Calculated properties

ωB97M-V//ωB97X-D3(BJ) predicts that the gas-phase dissociation Se(NEt2)(OH)⁻ → Se(NEt2) + OH⁻ (remark: not checked against measurements) has an E$_{diss}$ at 0 K of 1.10 eV.
HSE06-D3//r2SCAN+rVV10 gives EtOH adsorbed on α-cristobalite SiO2(101) with 4.9 Si-H per nm² (coverage 0.61 per nm², intact) (remark: not checked against measurements) an E$_{ads}$ (negative for stable adsorption) of -0.33 eV.
r2SCAN on PBEsol geometries predicts that antisite disorder in zirconium disilicide (Cmcm, #63) (long-range order parameter 0.49, where 1 is ordered and 0 random) (remark: the lattice partly rebuilt itself on relaxing; a cell changed shape, which a film might not allow; not fully relaxed) has an electronic density of states at the Fermi energy, N(E$_F$) of 0.39 states/(eV atom) and a per-atom energy increase over the pristine crystal of 0.358 eV atom⁻¹.
TASK predicts that an O vacancy near the interface of SiO2 on Si3N4 (model 2) (4.2 Å into the amorphous SiO2 from interface 1, at a site bonded to 2 Si) (remark: one site in one model; a metastable level in HSE06; the same calculation in HSE06 missed its lab check) has a thermodynamic transition level ε(+2/+1) relative to the valence band maximum of amorphous Si$_3$N$_4$ of 0.59 eV.
PBE0-D3(BJ)//ωB97X-D3(BJ) predicts that the gas-phase dissociation SeMe(NHtBu) → SeMe + NHtBu (remark: not checked against measurements) has a bond cleavage energy at 0 K of 2.23 eV.
r2SCAN predicts that zinc(II) sulfide (P6$_3$mc, #186) (wurtzite structure, in tension along [2-1-10], other stresses relaxed) has a transverse strain ε$_⊥$ orthogonal to [0001] and the load under an applied tensile strain of 30% of -14.4 % and a transverse strain ε$_⊥$ orthogonal to [0001] and the load under an applied tensile strain of 32.5% of -16.3 %.
RPBE predicts that ZrN (Fm-3m) (in tension along [111], other stresses relaxed) has a true stress in tension at 1% strain of 2.99 GPa, a true stress in tension at 2.5% strain of 7.46 GPa, a true stress in tension at 5% strain of 14.8 GPa, a true stress in tension at 7.5% strain of 22.1 GPa, a true stress in tension at 10% strain of 29.3 GPa and a true stress in tension at 12.5% strain of 36.1 GPa.
r2SCAN ΔSCF predicts that B on N's site in BN (F-43m) (charge +4, atom: B with 3 N at 1.57 to 1.58 Å and 4 B at 1.87 to 2.06 Å, part of the defect) (remark: such values missed their lab check, which had only other elements) has a ΔE$_B$(B 1s) relative to the perfect crystal of 3.98 eV, a B 1s initial-state CLS vs. defect-free bulk of 4.77 eV and a core-hole screening component of the boron 1s XPS chemical shift vs. the defect-free crystal of -0.79 eV.
PBEsol gives a single Mo adatom on Al(111) with Pd in a quarter of its top layer (remark: not checked against measurements; the adatom is partly embedded, or the surface buckles under it; functionals disagree on its spin; the added element's arrangement is assumed) an adatom migration barrier for hopping in the most favorable direction of 1.408 eV and an exchange diffusion barrier with a surface atom of 0.028 eV.
transition-state theory on RPBE with r2SCAN+rVV10's prefactor gives an isolated W adatom on Au(111) under 3% biaxial compressive strain (remark: not checked against measurements; the adatom is metastable, as it's lower once it enters or rearranges the surface; only a scale, as the barrier is under 3 kT) a k$_{hop}$ per path along the easiest direction (T = 250 °C) of 9.9e+10 s⁻¹ and a k$_{hop}$ per path along the easiest direction (T = 400 °C) of 1.9e+11 s⁻¹.
HSE06 ΔSCF on r2SCAN geometries predicts that an In atom (with a share of the trapped electrons; neighbours O at 2.09, 2.11 and 2.13 Å; nearest metal Zn at 2.74 Å; 1.59 Å from the defect) at an O vacancy (charge 0; the missing O was bonded to 2 In and 1 Zn; nearest metals In at 1.6 Å, Zn at 1.6 Å, In at 2.1 Å, Zn at 2.9 Å and Zn at 3.2 Å) in non-crystalline In-Zn oxide of metal composition In:Zn = 1:2 (remark: not checked against measurements; a learned potential made the glass) has a XPS chemical shift ΔE$_b$ of the In 3d level relative to its mean in the defect-free film of 0.04 eV.
r2SCAN+rVV10 gives a surface N atom (bonded to 3 Ti, and to B of the adsorbate; 0.1 Å above the adsorbate-free surface's top heavy atom) beside the adsorbed product of the step N-H* + BCl3 → N-BCl2* + HCl on TiN(111), with a full layer of NH in the places of the next N (coverage 1.08 per nm²) (remark: an idealized termination; the product may have lower forms) a shortest N–Ti bond length of 2.11 Å, a maximum bond distance r$_{max}$(N–Ti) of 2.12 Å and a length of the N-B bond to the adsorbed species of 1.37 Å.
r2SCAN+rVV10 gives In_5 on Si(111) terminated with 1 ML CH$_3$, counted as one CH$_3$ per top Si atom (lowest flat-lying form) (remark: the flat form isn't level) a d$_{min}$(In-In) in the cluster of 2.81 Å, a shortest bond length to surface H of 3.03 Å, a Q$_{Bader}$ of the cluster of 0.10 e, a Hirshfeld-partitioned net spin moment on the supported cluster of 1.0 μB and an adhesion energy relative to the free cluster frozen in its supported geometry (positive = bound) of 0.61 eV.
r2SCAN+rVV10 gives a short-circuited metal-ferroelectric-metal capacitor with (001)-oriented Pca21 Hf$_{0.5}$Zr$_{0.5}$O$_2$ and RuAl(110) electrodes (8 cation planes thick, ordered alloy, CsCl-type RuAl strained to fit the film, abrupt single-domain model, polarization counted from cubic fluorite, with 1/2 H added for each outermost cation at its top interface, polarized toward the top interface, at the interface that the polarization points toward) (remark: not checked against measurements) an area-normalised count of contacts from film hydrogen to electrode ruthenium of 3.8 per nm², a shortest H(film)–Ru(electrode) distance of 1.66 Å, an average contact length d$_{avg}$ from hydrogen in the film to ruthenium in the electrode of 1.67 Å, an area-normalised count of contacts from film oxygen to electrode aluminum of 3.8 per nm², a shortest O(film)–Al(electrode) distance of 2.00 Å and an average contact length d$_{avg}$ from oxygen in the film to aluminum in the electrode of 2.02 Å.
LC-ωPBE-D3(BJ)/SMD//B3LYP-D4 predicts that Si–O bond cleavage in the silicon oxynitride cluster model Si(NH$_2$)$_2$(OH)-OSiH$_3$ by H$_2$F$_3$⁻ in aqueous solution (3 further explicit waters, etchant at 1 mol/L, associative path) (remark: this method missed its lab check; probably overstates the barrier, as another protonated group would leave first) has a Gibbs energy of activation at 25 °C taken as the largest increase from the reactants or any preceding minimum of 95.9 kJ mol⁻¹ and a log10 of the per-bond transition state theory rate in s⁻¹ at 25 °C in 1 M etchant of -4.0.
RPBE//rev-vdW-DF2 predicts that the reaction Ir(EtCp)(cod)* → Ir(cyclo[CCH2CH2CHCHCH2CH2CH])(EtCp)* + H* on Ir(211) precovered with 7.7 NH per nm² (1.82 nm² cell, cod: 1,5-cyclooctadiene) (remark: an adsorbed state may be short-lived; the reactant is unbound in this method, so this means little) has an E$_{TS}$ − E$_{IS}$, with the adsorbed reactant as initial state of 1.45 eV.
r2SCAN+rVV10 predicts that a shorted capacitor of polar (Pca21) Hf0.5Zr0.5O2 (001) between O-ended IrO2(100) electrodes (8 cation planes thick, ordered alloy, rutile IrO2 strained to fit the film, abrupt single-domain model, polarization counted from cubic fluorite, with 1 O added for each outermost cation at its top interface, polarized toward the top interface, planes counted from the interface that the polarization points away from) (remark: not checked against measurements) has an average cation charge from Bader analysis in cation layer 7 of 2.67 e and an average cation charge from Bader analysis in cation layer 8 of 2.64 e.
HSE06 predicts that Ge on Si's site next to a vacancy of C in 4H-SiC (P63mc) (on the hexagonal site of Si and the quasi-cubic site of C, net spin 0 μB at charge +2 and 1 μB at charge +1) (remark: such values missed their lab check) has a full width at half maximum of the emission band at 0 K for hole capture at charge +1 of 0.40 eV.
HSE06 on r2SCAN geometries predicts that an O atom (bonded to 3 Ga; 2.37 Å from the defect) at interstitial H (charge -1; as H on metal; nearest metals Ga at 1.5 Å, Ga at 2.5 Å, Ga at 2.8 Å, Ga at 3.0 Å and Ga at 3.1 Å) in non-crystalline Ga-Zn oxide of metal composition Ga:Zn = 2:1 (remark: such values missed their lab check; a learned potential made the glass; usually not the lowest form at this charge) has a ¹⁷O C_Q of 5.64 MHz.
LDA predicts that an antiparallel bilayer of H-WTe2 on SnS2 sliding from AbC AcA to AbC BaB stacking (sites lettered from the bottom, anions in capitals, strained to a common lattice) (remark: not checked against measurements) has a lattice parameter of 3.540 Å.
DD-PBE0 on HSE06 geometries predicts that a vacancy on the gallium sublattice complexed with a sulfur-on-phosphorus substitution (VGa–SP) in gallium(III) phosphide (charge 0, spin 1, about C3v symmetry, nucleus: P with 4 Ga at 2.36 to 2.37 Å, 3.91 Å from the atom with the most spin, mean of 3 alike) (remark: the isotropic part lacks core polarization) has an isotropic ³¹P hyperfine coupling constant of 9.51 MHz and a dipolar ³¹P hyperfine coupling T (A∥ = A$_{iso}$ + 2T) of 6.63 MHz.
PBE0-D3(BJ)/SMD//B3LYP-D4 gives the aqueous cleavage of the Si-H bond of Si(SiH3)2(OH)-H (a cluster model of silicon) by HF with H3O⁺ (3 further explicit waters, etchant at 1 mol/L, its parts already together, associative path) (remark: this method missed its lab check) a Gibbs energy of activation at 25 °C taken as the largest increase from the reactants or any preceding minimum of 64.4 kJ mol⁻¹ and a log10 k (Eyring, per bond, k in s⁻¹, 25 °C, 1 M preassociated etchant) of 1.5.
r2SCAN-D4/SMD//B3LYP-D4 with no outer waters predicts that the aqueous conversion of [VO(C6H5O7)(OH)(H2O)]⁻ (distorted octahedral, singlet, ligand bound by 1 alcohol O and 2 carboxyl O, protonated at carboxyl O) to [VO(C6H6O7)(OH)2]⁻ (trigonal bipyramidal, singlet, ligand bound by 1 alcohol O and 1 carboxyl O, protonated at carboxyl O ×2) (balanced by liquid water; ligand, in any protonation state: citrate) (remark: not checked against measurements) has a standard ΔG at 25 °C of 8.1 kJ mol⁻¹.
r2SCAN+rVV10 gives the etch step *RuF3 + *F → RuF4(g) (the Ru is an adatom, and takes F from the terrace) on Ru(10-10) with a terrace F coverage of 1.1 nm⁻² (0.92 nm² cell) (remark: not checked against measurements; r2SCAN+rVV10's magnetism here may be an artefact; the initial surface has a lower form) a reaction energy to the adsorbed products, before desorption of -0.21 eV and a ΔE$_{rxn}$ with the product adsorbed in its lowest-energy form found of -0.38 eV.
HSE06 gives an yttrium-on-aluminum substitution complexed with a nitrogen-on-oxygen substitution (YAl–NO) in corundum (aluminium oxide) (charge 0, spin 1/2, about C1 symmetry, nucleus: O with 4 Al at 1.86 to 1.98 Å, 2.63 Å from the atom with the most spin) a local p-channel spin population (PAW-sphere projection) of 0.025 electrons.
TASK on r2SCAN geometries gives cubic SrTiO3 (Pm-3m) with Sn on 12.5% of the Ti sites (2.1×10²¹ cm⁻³) (periodic array of neutral dopants, at the undoped r2SCAN lattice, no spin-orbit coupling) (remark: the same calculation in HSE06 missed its lab check; forms that distort the whole host were lower) a calculated dopant-induced band-gap change ΔE$_g$ between host-derived band edges of 0.112 eV.
r2SCAN+rVV10//rev-vdW-DF2 gives the reaction Al(CH3)ClI* → AlClI* + CH3* on Al/Cu-terminated θ-CuAl2(101) (remark: the same calculation in rev-vdW-DF2 missed its lab check) an E$_{TS}$ − E$_{IS}$, with the adsorbed reactant as initial state of 0.63 eV and an energy of the activated complex relative to the reactant in the gas phase of -1.19 eV.
RPBE ΔSCF on r2SCAN+rVV10 geometries gives a surface Co atom (bonded to 9 Co, and to Cl and Hf of the adsorbate; 0.1 Å above the adsorbate-free surface's top heavy atom; one of 2 alike) beside intact adsorbed HfCp2Cl2 on clean Co(0001) (coverage 1.19 per nm²) (remark: its lab check passed, but had no case like this; about the mean of a spin-split line) a binding energy offset of the cobalt 2p3/2 photoemission peak from the substrate's own peak of -0.20 eV.
r2SCAN+rVV10//rev-vdW-DF2 predicts that CH$_3$N(CH$_3$)CH$_2$C(CH$_3$)O loss from adsorbed Cu(CH$_3$N(CH$_3$)CH$_2$C(CH$_3$)O) to give Cu* + CH$_3$N(CH$_3$)CH$_2$C(CH$_3$)O* on Al/Cu-terminated η2-CuAl(001) (b < c < a setting) (remark: this method puts whole depositions too far uphill) has a reaction energy at infinite separation of the adsorbed species of 0.07 eV.
r2SCAN predicts that the recoil ejection of HfF3 from the surface of fluorinated monoclinic HfO2(001), with 7.6 bridging F per nm², then modified (added HF: 0.9 per nm²) (kick along the outward normal to the group HfF3 as a whole with ligands that it shared with its neighbours, which has 4 Hf-O and 2 F-Hf bonds to the surface and whose Hf lies 1.74 Å below the highest atom, 1.06 nm² cell at 0 K) has a ⟨d(Hf-O)⟩ to the surface before the kick of 2.17 Å, a ⟨d(F-Hf)⟩ to the surface before the kick of 2.08 Å, a mean Hf-F bond length within the group before the kick of 2.03 Å, a group Bader charge q$_{Bader}$ before recoil of 0.56 e, an initial Bader charge of the Hf recoil atom of 2.72 e and a pre-recoil average Bader net charge of the hafnium atoms bonded to it of 2.67 e.
DD-RSH-CAM gives a gold-on-carbon substitution (AuC) in silicon carbodiimide nitride (Aea2, #41) a maximum stable charge state of 1 e and a lowest thermodynamically stable charge state of -3 e.
rev-vdW-DF2 gives SiH$_3$/RhSi(011) (MnP-type, b < a < c setting, Si-terminated) with 15.2 Si/nm² preadsorbed (1.58 nm² cell) a shortest adsorbate-surface Si-Si bond length of 2.35 Å and a max. Si-H bond length (adsorbate) of 1.50 Å.